Simulation summary

Calculations on the reaction WF6 → WF5* + F* (dissociative adsorption) on bare Cu2O(111) (1.24 nm² supercell) with r²SCAN+rVV10 (remark: not checked against measurements; this state isn't the lowest in HSE06) yield a reaction energy (from the separated reactants to the product, at the best site found) of -1.60 eV.
Calculations on Be on B's site next to Si on B's site in h-BN (P63/mmc) (at the measured lattice, charge -1, spin 1/2, about C1 symmetry, nucleus: Si with 3 N at 1.66 to 1.70 Å, part of the defect and with the most spin) with HSE (remark: this charge is never the stable one; the isotropic part lacks core polarization) yield an isotropic ²⁹Si hyperfine coupling a of -686 MHz and an axial ²⁹Si hyperfine coupling b (A∥ = a + 2b) of -57.9 MHz.
Calculations on a surface Al atom (bonded to 5 O; 1.5 Å below the adsorbate-free surface's top heavy atom) beside the adsorbed product of the step BCl3 → BCl2* + Cl* on bare (0001) surface of α-Al2O3 (adsorbate coverage of 0.73 per nm²) with PBEsol ΔSCF on r²SCAN+rVV10 geometries (remark: its lab check passed, but had no case like this; the product may have lower forms) yield a core-level Al 2p3/2 binding-energy shift (relative to the substrate's own line) of 0.14 eV.
Calculations on Co/Cu(111) (single Co adatom, 0.25 ML I) with GGA-PBEsol (remark: not checked against measurements; the added element's arrangement is assumed) yield a hopping diffusion barrier in the easiest direction of 0.278 eV.
Calculations on a complex of Ga-site In and a N-site vacancy in alpha-gallium nitride (charge +3, atom: In with 3 N at 2.05 to 2.07 Å, part of the defect) with r²SCAN ΔSCF (remark: such values missed their lab check, which had only other elements) yield an initial-state part of the In 3d shift (relative to In on Ga's site at charge 0) of 2.13 eV.
Calculations on a bilayer of HfSSe (S-Hf-Se from the bottom) in AbC BcA stacking (sites labeled bottom to top, uppercase for anions and lowercase for cations) with rev-vdW-DF2 with spin-orbit coupling (remark: not checked against measurements) yield a valence band maximum relative to the vacuum above (at Γ) of -5.754 eV, a share of the valence band maximum on layer 1 from the bottom of 28 %, a share of the valence band maximum on layer 2 from the bottom of 72 %, a conduction band minimum relative to the vacuum above (at M) of -5.327 eV, a share of the conduction band minimum on layer 1 from the bottom of 56 % and a share of the conduction band minimum on layer 2 from the bottom of 44 %.
With r²SCAN, we obtain for a complex of a S-site vacancy and a H interstitial defect in cubic zinc sulfide (charge +1, C2v symmetry, atom: the defect's H, with 2 Zn as neighbours) a single-atom (Einstein) wavenumber (stiffest axis, with all other atoms held) of 1150 cm-1, a single-atom (Einstein) wavenumber (middle axis, with all other atoms held) of 789 cm-1 and a single-atom (Einstein) wavenumber (softest axis, with all other atoms held) of 621 cm-1.
With transition-state theory with Eckart tunneling on CCSD(T)//ωB97X-D3(BJ) (ωB97X-V for some structures), we obtain for the gas-phase reaction between RuCl2(CO)3 and SiCl2 yielding the insertion product Ru(SiCl3)Cl(CO)3 (remark: the same calculation in ωB97M-V missed its lab check on rates; in ωB97M-V at 300 °C it's limited by collisions, so only an upper bound; overstated, as the saddle lies below the reactants; may be far slower at low pressure; its basis overbinds saddles with such heavy atoms, so the barrier is probably too low) a log10 of the rate constant in cm³ molecule⁻¹ s⁻¹ (100 °C, high-pressure limit) of -9.6, a log10 of the rate constant in cm³ molecule⁻¹ s⁻¹ (200 °C, high-pressure limit) of -9.5, a log10 of the rate constant in cm³ molecule⁻¹ s⁻¹ (300 °C, high-pressure limit) of -9.5 and a log10 of the rate constant in cm³ molecule⁻¹ s⁻¹ (400 °C, high-pressure limit) of -9.5.
Calculations on the band of the umbrella of CH3 bonded to In (2 modes per cell) at the reacting site after the step O-SiMe3* + InMe3 → O-InMe2* + SiMe4 (earlier: SiMe3(NMe2) binds at O-H and loses NMe2 as HNMe2) on α-cristobalite SiO2(101) with a single-silanol density of 4.9 nm⁻² (cell area 1.6 nm²) with GGA-PBEsol (remark: such values missed their lab check in r2SCAN+rVV10; another conformer than in r2SCAN+rVV10; the product may have lower forms) yield a harmonic wavenumber (intensity-weighted mean) of 1147 cm-1.
Calculations on a Hf atom (in C9H17HfN2; bonded to 2 N and 5 C, and to Ge of the surface) of reacted HfCp(NMe2)3 (split into C9H17HfN2 (on Ge) and C2H6N (on Si)) on bare Si0.5Ge0.5(100), with buckled dimers (p(2×2)) (coverage 0.82 per nm²) with r²SCAN ΔSCF on r²SCAN+rVV10 geometries (remark: its lab check passed, but had no case like this; one random arrangement of the alloy; its calibration, in a metal, may not carry over; other products may be lower; less sure for a transition metal in a compound) yield a core-level Hf 4f7/2 binding energy (from the vacuum level of the adsorbate-free surface, calibrated to one measured line) of 20.50 eV.
Calculations on a surface O atom (bonded to H and Si, and to Si of the adsorbate; donating an H bond to O; level with the adsorbate-free surface's top heavy atom) beside intact adsorbed SiCl2 on Si(100)-(2×1), with one OH and one H on each dimer, and every OH on the same side of the row (coverage 0.85 per nm²) with r²SCAN ΔSCF on r²SCAN+rVV10 geometries (remark: its lab check passed, but had no case like this; the surface is metastable, as it has a lower form; at best metastable, as a reacted form is lower) yield a core-level O 1s binding energy (from the vacuum level of the adsorbate-free surface, calibrated to one measured line) of 537.72 eV.
With r²SCAN+rVV10//rev-vdW-DF2, we obtain for the reaction C2H2* → 2 CH* on Al/Cu-terminated θ-CuAl2(101) (remark: the same calculation in rev-vdW-DF2 missed its lab check; the saddle has no imaginary mode on a rigid slab) an activation barrier from the adsorbed reactant of 1.73 eV and an energy of the transition state relative to the gas-phase reactant of -0.52 eV.
Calculations on the reaction SiCl4* → SiCl3* + Cl* on Ni(111) with RPBE//rev-vdW-DF2 yield an energy of the transition state relative to the gas-phase reactant of 1.23 eV.
Calculations on W on In's site in wurtzite InN (P63mc) (charge +3) with HSE (remark: from a small supercell, whose images affect the defect strongly) yield a distance from W to N (the nearest N) of 1.88 Å, a stretching force constant between W and N (the nearest N) of 21.3 eV/Å², a distance from W to N (the 2nd to 4th nearest N) of 1.90 Å and a stretching force constant between W and N (the 2nd to 4th nearest N) of 19.7 eV/Å².
With HSE, we obtain for an N dangling bond backed by two Si, with the N replaced by S, near the interface of Si3N4 on polar GaN (2.5 Å into amorphous Si3N4 from interface 2 (N face, (000-1), of GaN)) (remark: one site in one model; this method missed its lab check) a transition level above valence band of GaN (+2/0) of 1.46 eV.
With r²SCAN+rVV10//rev-vdW-DF2, we obtain for breakdown of Ru(CO)3 already adsorbed on Al/Ru-terminated RuAl(110) into Ru(CO)2* and CO* (remark: this method puts whole depositions too far uphill; the slab's lower magnetic state isn't used) a reaction energy (each species adsorbed separately) of -0.16 eV.